We ran r²SCAN+rVV10 on the etch step CH2F2(g) → CH2F (on 1 O) + F (on 1 Ge) (CH2F2 breaking its C-F bond) on bare rutile GeO2(110) (1.07 nm² cell) (remark: sensitive to the slab's thickness; charges from the smooth valence density) and found that its Bader charge of the reacting Ge atom at the transition state is 2.58 e, its Bader charge of the reacting O atom at the transition state is -1.20 e, its Bader charge of the reacting C atom at the transition state is 0.80 e and its Bader charge of the reacting F atom at the transition state is -0.68 e.